Simulation summary

Within HSE06 on r2SCAN geometries, an O atom (neighbours Zn at 1.96 Å (which has 4 O), In at 2.04 Å (6 O), In at 2.23 Å (5 O); 2.63 Å from the defect) at interstitial H (charge -1; as H on metal; nearest metals In at 1.8 Å, In at 2.1 Å, Ga at 3.3 Å, Zn at 3.4 Å and In at 3.6 Å) in amorphous indium gallium zinc oxide with an atomic ratio of In:Ga:Zn = 2:2:1 (remark: such values missed their lab check; a learned potential made the glass; usually not the lowest form at this charge) is found to have a NQCC C_Q for ¹⁷O of 6.08 MHz and a η (EFG) of 0.66.

An O atom (bonded to 1 In, 1 Ga and 1 Zn; 3.31 Å from the defect) at interstitial H (charge +1; as a hydroxyl; nearest metals Ga at 2.4 Å, Zn at 2.5 Å, Ga at 3.2 Å, In at 3.3 Å and In at 3.6 Å) in amorphous indium gallium zinc oxide with an atomic ratio of In:Ga:Zn = 1:1:2 was studied in LAK on r2SCAN geometries (remark: such values missed their lab check; a learned potential made the glass), where its NQCC C_Q for ¹⁷O equals 4.00 MHz.

Within r2SCAN meta-GGA, an O atom (bonded to 2 In and 1 Zn; to 1 In and 3 Zn without the defect; 3.82 Å from the defect) at interstitial H (charge -1; as a hydroxyl; nearest metals Zn at 2.4 Å, In at 2.5 Å, Zn at 2.7 Å, Zn at 2.7 Å and In at 2.9 Å) in amorphous indium gallium zinc oxide with an atomic ratio of In:Ga:Zn = 2:1:2 (remark: such values missed their lab check; a learned potential made the glass; metals trap two of the electrons, and in HSE06 such forms are almost never as stable as charge +1; includes a lasting rearrangement of the glass) is found to have a NQCC C_Q for ¹⁷O of 4.85 MHz and a η (EFG) of 0.34.

An O atom (bonded to 2 In and 1 Zn at 1.99 to 2.12 Å) in amorphous indium-zinc oxide (1:1 In:Zn) (non-defective cell, melt-quench realization 1) was studied in r2SCAN meta-GGA (remark: such values missed their lab check; a learned potential made the glass; the sign means little, as η is near 1), where its NQCC C_Q for ¹⁷O equals -3.46 MHz and its η (EFG) equals 0.98.

An O atom (bonded to 1 Ga and 3 Zn; 3.71 Å from the defect) at interstitial H (charge +1; as a hydroxyl; nearest metals Zn at 2.3 Å, Ga at 2.5 Å, Zn at 2.6 Å, Ga at 2.7 Å and Zn at 3.4 Å) in InGaZnO₄ (amorphous) was studied in LAK on r2SCAN geometries (remark: such values missed their lab check; a learned potential made the glass), where its NQCC C_Q for ¹⁷O equals -2.29 MHz.

Within r2SCAN with semicore states, an O atom (bonded to 3 Zn at 1.87 to 1.92 Å) in amorphous In-Ga-Zn oxide (In:Ga:Zn = 1:3:6) (defect-free, quenched sample 1) (remark: such values missed their lab check; a learned potential made the glass; the sign means little, as η is near 1) is found to have a NQCC C_Q for ¹⁷O of 2.75 MHz.

An O atom (neighbours Ga at 1.83 Å (which has 3 O), Zn at 1.93 Å (4 O), Zn at 1.99 Å (5 O); 2.6 Å from the defect) at an O vacancy holding one H (charge -1; as H on metal; the missing O was bonded to 2 In and 1 Ga; nearest metals In at 1.9 Å, Ga at 2.1 Å, In at 2.3 Å, Zn at 2.7 Å and Zn at 3.2 Å) in amorphous In-Ga-Zn oxide (In:Ga:Zn = 2:1:1) was studied in LAK on r2SCAN geometries (remark: such values missed their lab check; a learned potential made the glass; it may ionize in a larger cell; metals trap two of the electrons, and in HSE06 such forms are almost never as stable as charge +1; the sign means little, as η is near 1), where its NQCC C_Q for ¹⁷O equals 3.36 MHz and its η (EFG) equals 0.98.

An O atom (bonded to 1 Ga and 3 Zn at 1.88 to 2.10 Å) in amorphous indium gallium zinc oxide with an atomic ratio of In:Ga:Zn = 3:1:2 (non-defective cell, melt-quench realization 4) was studied in r2SCAN meta-GGA (remark: such values missed their lab check; a learned potential made the glass; the sign means little, as η is near 1), where its NQCC C_Q for ¹⁷O equals 3.18 MHz and its η (EFG) equals 0.97.